Computed values

Within Tersoff (force field), rhombohedral GeSi₄ (R3m, no. 160) (under biaxial strain of -1.5% in the (0001) plane) is found to have an E_strained − E_unstrained of 6.151 meV per atom and a direction-averaged in-plane stress σip (positive for tension) of -3.256 GPa.